At the DFT (PBEsol) level, Si diffusion along the (11-23)[1-100] symmetric tilt grain boundary in hcp Ru (remark: the same calculation in r2SCAN missed its lab check) shows a ΔE<sub>seg</sub> (reference: most stable solute site in bulk Ru, negative = segregation favored) of -1.06 eV.